Computed values

CuAg3Al4O8 [R-3m]
functional: r2SCAN+D4
static dielectric constant: 9.9

Na2LaSbTe4 [P2/m]
functional: GGA-PBEsol
remark: doubtful
static dielectric constant: 37.9

ordered Cs1.5K0.5AgSb0.5As0.5 [Pm]
functional: GGA-PBEsol
remark: doubtful
static dielectric constant: 12.5

Ca3Bi3As2PSe3 [Cm]
functional: GGA-PBEsol
remark: doubtful
static dielectric constant: 34.2

ordered Ca5N2Se1.5S0.5 [P1]
functional: GGA-PBEsol
remark: doubtful
static dielectric constant: 17.6

Na2CdBr2Cl2 [Cmmm]
functional: GGA-PBEsol
static dielectric constant: 6.2

Ti4N4SO [Cm]
functional: GGA-PBEsol
static dielectric constant: 13.3

HfZrTi2O8 [I-4]
functional: GGA-PBEsol
static dielectric constant: 32.3

InGa5P6 [Pmm2]
functional: GGA-PBEsol
static dielectric constant: 13.0

Cs2PtHgBr6 [I4/mmm]
functional: GGA-PBEsol
remark: doubtful
static dielectric constant: 15.9

CaZnGe2N4 [I-4]
functional: GGA-PBEsol
static dielectric constant: 12.0

FrRbK2BrCl3 [Pm]
functional: GGA-PBEsol
static dielectric constant: 6.0